{"compound": "Ta6CN2", "space_group": "P-31m", "method": "DFT (r2SCAN)", "formation enthalpy [eV atom⁻¹]": -0.92}
{"compound": "ScTi", "space_group": "P-3m1", "system": "superlattice, 2/2 stacking", "method": "DFT (r2SCAN)", "remark": "doubtful", "formation enthalpy [eV atom⁻¹]": 0.07}
{"compound": "ZnAlGaSe3Te", "space_group": "P1", "method": "r2SCAN+D4", "remark": "doubtful: it includes the strain energy of another functional's geometry", "formation enthalpy [eV atom⁻¹]": -0.77}
{"compound": "Nb₈AlGaGe₂", "space_group": "P422", "method": "hybrid DFT (HSE06)", "formation enthalpy [eV atom⁻¹]": -0.41}